r2SCAN+rVV10 gives MoCl5 adsorbed on a full inhibitor layer of CF3COOH (bound by CF3COOH + OH* → C2O2F3* + H2O; 3.4 per nm²), less one molecule per cell, on amorphous SiO2 with 4.1 OH per nm² (1.45 nm² cell) (remark: one patch of a glass that a learned potential made; the slab has a lower form) a shortest distance from the molecule's Cl to an inhibitor's C of 3.22 Å, a height of the precursor's Mo above the undisturbed layer's top heavy atom of -1.2 Å and a net Bader charge of the adsorbed molecule of 0.03 e.